Calculated properties

[r2SCAN+rVV10] free-standing Hf₀.₅Zr₀.₅O₂ slab (parent phase: monoclinic P21/c, orientation: (010), cation layers: 6), alternating Hf/Zr layers, coverage of 1 NH₃ per 27 Å² surface cell on each side (remark: not checked against measurements; sensitive to the arrangement of H): interlayer separation Δz between cation planes 1 and 2 (plane 1 on the higher-vacuum-level side) = 2.599 angstrom, interlayer separation Δz between cation planes 2 and 3 (plane 1 on the higher-vacuum-level side) = 2.611 angstrom, interlayer separation Δz between cation planes 3 and 4 (plane 1 on the higher-vacuum-level side) = 2.599 angstrom, interlayer separation Δz between cation planes 4 and 5 (plane 1 on the higher-vacuum-level side) = 2.610 angstrom, interlayer separation Δz between cation planes 5 and 6 (plane 1 on the higher-vacuum-level side) = 2.602 angstrom
[transition-state theory with Eckart tunneling on r2SCAN-D4//ωB97X-D3(BJ)] vapor-phase ligand metathesis of TaBr₅ with Si₂H₆ giving TaHBr₄ and SiH₃SiH₂Br (remark: not checked against measurements): log10 of the bimolecular rate constant in cm³/(molecule·s) at 100 °C (high-pressure limit) = -25.0, log10 of the bimolecular rate constant in cm³/(molecule·s) at 200 °C (high-pressure limit) = -22.8, log10 of the bimolecular rate constant in cm³/(molecule·s) at 300 °C (high-pressure limit) = -21.3, log10 of the bimolecular rate constant in cm³/(molecule·s) at 400 °C (high-pressure limit) = -20.3
[PBEsol on rescaled r2SCAN geometries] TiAl intermetallic (P4/mmm), indices refer to the four-atom unit cell (remark: not checked against measurements): bulk Sharvin conductance per unit area in the [110] direction at 300 K = 0.887 ×10¹⁵ S/m²
[DD-PBE0 on r2SCAN geometries] extra Zn atom in amorphous SiO₂ with one OH group per six Si, +2 charge state, Fermi level at the middle of the gap, averaged over supercells using the most stable site in each (remark: not checked against measurements; the glass is a bond-switching model): solution energy relative to a free Zn atom = -0.89 eV
[GGA-PBEsol] β-Si₃N₄(0001) with NH₂ and NH coverages of 6.0 and 6.0 nm⁻², band of the symmetric N-H stretch of hydrogen-bonded NH2 bonded to two Si (one mode per cell) at the reacting site after the step N-MoCl4* + NH3 → N-MoCl3(NH2)* + HCl (earlier: MoCl5 binds at N-H and loses Cl as HCl; one surface proton had also moved), computational cell 1.5 nm² in area (remark: such values missed their lab check in r2SCAN+rVV10; the product may have lower forms): ω_harm = 2709 cm⁻¹
[r2SCAN on r2SCAN+rVV10 geometries] bare Cu(111), Ti atom (bonded to 4 Br, and to 3 Cu of the surface) of intact adsorbed TiBr4, coverage 1.14 per nm²: Bader effective charge of titanium in the ground state = 1.61 e, Bader charge of Ti with the core hole (hole charge included) = 1.24 e, core-hole-induced increase in the adsorbate's Bader electron count (overestimates CT) = 1.24
[optB88-vdW//rev-vdW-DF2] the reaction cyclo[CH2CH2CH2CH2CHCH]* → cyclo[CH2CH2CH2CHCHCH]* + H* on Ru/Si-terminated CsCl-type RuSi(110) (remark: not checked against measurements): reaction energy relative to isolated adsorbed species, without coadsorbate interactions = 0.37 eV
[ωB97M-V] gas-phase reaction Y(iPr-fmd)3 + H2O → Y(OH)(iPr-fmd)2 + HiPr-fmd, iPr-fmd: N,N'-diisopropylformamidinato: absolute wavenumber of the transition state's imaginary normal mode = 798 cm⁻¹, d_TS(O-H), breaking bond = 1.159 angstrom, d_TS(Y-N), breaking bond = 2.945 angstrom, interatomic distance between nitrogen and hydrogen in the transition state, for the bond that forms = 1.335 angstrom, interatomic distance between yttrium and oxygen in the transition state, for the bond that forms = 2.307 angstrom
[HSE06 (relaxed in HSE06)] F on O's site in amorphous InGaZnO4, at an O site originally bonded to In at 2.06 Å, Zn at 2.16 Å, In at 2.21 Å, In at 2.24 Å, Fermi level at the conduction band minimum, against ½F2 and ½O2 (remark: a learned potential made the glass; not checked against measurements; one site in one model; includes a lasting rearrangement of the glass): defect formation energy, q = -1 = 1.73 eV
[r2SCAN+rVV10] polar orthorhombic (Pca21) ZrO2 with Sr on 3.12% of the cation sites and compensating vacancies on 1.56% of the O sites, (001) film at -2% biaxial strain, one quasi-random Zr31SrO63 cell, uniform polarization reversal with oxygen crossing the cation planes, through Pbcm: volume per cation site at the transition state = 32.99 Å3, calculated band-gap energy (at the transition state) = 3.7 eV
[RPBE + Boltzmann transport with electron-phonon scattering] Li₂RhAl intermetallic (F4̄3m) (remark: the same calculation in r2SCAN missed its lab check): electron-phonon resistivity ρ_e-ph at T = 295 K = 7.62 micro-ohm cm, carrier mean free path of the electrons at 295 K, as the ρλ product over the electron-phonon resistivity = 13.0 nm
[r2SCAN-D4//ωB97X-D3(BJ)] the gas-phase oxidative addition Rh(acac)(CO) + CH3OH → RhH(CH3O)(acac)(CO), acac: acetylacetonate (remark: the same calculation in ωB97M-V missed its lab check on transition metals' reaction enthalpies; a species has a lower, rearranged form): ΔH_rxn at 298 K = -62.8 kJ mol⁻¹
[r²SCAN] a-In–Ga–Zn–O with cation ratio In:Ga:Zn = 2:2:1, O atom (bonded to 2 In, 1 Ga and 1 Zn; 3.95 Å from the defect) at interstitial H (charge -1; as a hydroxyl; nearest metals In at 2.6 Å, In at 2.6 Å, In at 2.7 Å, Ga at 2.8 Å and In at 2.8 Å) (remark: such values missed their lab check; a learned potential made the glass; it may ionize in a larger cell; metals trap two of the electrons, and in HSE06 such forms are almost never as stable as charge +1): C_Q(¹⁷O) = -1.52 MHz, asymmetry parameter of the nuclear quadrupole interaction = 0.79
[ωB97M-V//ωB97X-D3(BJ)] gas-phase ion-pair formation e⁻ + CuCp(CO) → CuCp⁻ + CO⁺ + e⁻ (remark: not checked against measurements; a structure keeps a stray imaginary mode): thermodynamic threshold (T = 0 K) = 15.26 eV
[transition-state theory on r2SCAN+rVV10] TiN(100) (clean surface), reaction [C5H7O2]* + Hf(NMe2)4 → NMe2* + [C5H7O2]Hf(NMe2)3* (Hf(NMe2)4 = tetrakis(dimethylamido)hafnium) at a full inhibitor layer of acetylacetone (enol) (bound by Hacac → C5H7O2* + ½ H2; 3.4 per nm²), in-plane cell area 1.78 nm², pressure of the gas 10 Pa (remark: not checked against measurements; from a constrained structure, not a true saddle; its electronic state is in doubt; the final products' energy is unknown; with estimated vibrations): log10 of net reaction events per site per second at 150 °C, disregarding competing reactions = -42.0, log10 of net reaction events per site per second at 250 °C, disregarding competing reactions = -35.4, log10 of net reaction events per site per second at 350 °C, disregarding competing reactions = -30.9
[transition-state theory on rev-vdW-DF2//r2SCAN+rVV10 (no better than guessing on published processes)] bare Mo(110) versus amorphous Si₃N₄ with 4.3 NH₂ and 4.3 NH per nm², initial uptake of MoO2Br2 with no inhibitor, precursor pressure of 10 Pa (remark: this method missed its lab check on sticking probabilities; first steps on ideal surfaces, not a film's selectivity; one patch of a glass that a learned potential made; the slab has a lower form; this approach missed its lab check on selectivity; uptake on Mo(110) may be too high): lg of the substrate-to-substrate uptake rate ratio, Mo(110) divided by Si₃N₄, T = 250 °C = 0.0, lg of the substrate-to-substrate uptake rate ratio, Mo(110) divided by Si₃N₄, T = 400 °C = 0.1, lg of the substrate-to-substrate uptake rate ratio, Mo(110) divided by Si₃N₄, T = 550 °C = 0.3